DFT results

Hf4TaN4 (I4/m) by r2SCAN+rVV10, from the optical spectrum → free-carrier plasma energy 3.72 eV